Simulation summary

Task: estimate the r2SCAN result for GdGaO3 (Pnma).
Answer: spin-spiral turn angle between the closest neighbors that turn, measured from collinear alignment 0.00 deg and spin rotation per unit length along the spiral propagation direction 0 ° per nm